DFT results

We ran DFT-r2SCAN on the (021) surface of BiScO4 (C2/c) and found that its surface energy σ is 0.90 J m-2. When BaGe₆ (No. 63) is calculated with RPBE, the RPBE adsorption energy of H is -0.20 eV, the E_ads of CO (RPBE) is -0.26 eV and the RPBE adsorption energy of H relative to that of CO is 0.06 eV.